Calculations on gadolinium-doped wurtzite AlN (8.33% of cation sites) (stress-free, one quasi-random Al44Gd4N48 cell, single domain) with HSE06 (remark: not checked against measurements) yield a piezoelectric stress coefficient e33 of 1.64 C/m², a piezoelectric stress coefficient e31 of -0.64 C/m², a piezoelectric stress coefficient e15 of -0.34 C/m² and an effective thin-film piezoelectric coefficient e31,f of -1.21 C/m².
With r2SCAN+rVV10, we obtain for polar orthorhombic (Pca21) HfO2 with Sr on 3.12% of the cation sites and compensating vacancies on 1.56% of the O sites ((001) film at -3% biaxial strain, one quasi-random Hf31SrO63 cell, single domain, axis 1 the long one and 3 along the polarization as counted from fluorite) (remark: not checked against measurements; functionals disagree widely) a piezoelectric stress coefficient e33 of -0.62 C/m².
With PBEsol, we obtain for Er-doped polar orthorhombic ZrO₂ (Pca2₁) with Er on 6.25% of cation sites and charge-compensating vacancies on 1.56% of O sites (stress-free, one quasi-random Zr30Er2O63 cell, single domain, axis 1 the long one and 3 along the polarization as counted from fluorite) (remark: not checked against measurements) a piezoelectric stress coefficient e33 of -1.38 C/m², a piezoelectric stress coefficient e31 of -1.14 C/m², a piezoelectric stress coefficient e32 of -1.65 C/m², a piezoelectric stress coefficient e15 of -0.18 C/m² and a piezoelectric stress coefficient e24 of 0.76 C/m².
Calculations on wurtzite Al₀.₇₅Sc₀.₂₅N alloyed with Ca at 2.08% of the metal sites and O at 2.08% of the non-metal sites (stress-free, one quasi-random Al35Sc12CaN47O cell, single domain) with LDA (remark: not checked against measurements) yield a piezoelectric stress coefficient e33 of 2.54 C/m², a piezoelectric stress coefficient e31 of -0.78 C/m², a piezoelectric stress coefficient e15 of -0.32 C/m² and an effective thin-film piezoelectric coefficient e31,f of -2.32 C/m².